Calculated properties

| Crystal | Symmetry | Functional | Bulk resistivity times mean free path along the axis where the product is largest [×10⁻¹⁶ Ω m²] |
|---|---|---|---|
| ScPd5B | P4/mmm, no. 123 | r²SCAN | 18.8 |
| BaPdBi2 | Cmcm, no. 63 | r2SCAN+rVV10 | 64.7 |
| LaRh2Pd3 | Cmmm, no. 65 | r²SCAN | 14.5 |
| Ca3RhGa2 | Pnma, no. 62 | r²SCAN | 58.8 |
| La2Mg4IrAg | Amm2, no. 38 | r²SCAN | 56.9 |
| La2YZnO | P4/mmm, no. 123 | r²SCAN | 14.6 |
| Ru3Ga2Ge | Cmmm, no. 65 | r²SCAN | 9.98 |
| Y6Si2Te3S | C2/m, no. 12 | r2SCAN+rVV10 | 42.5 |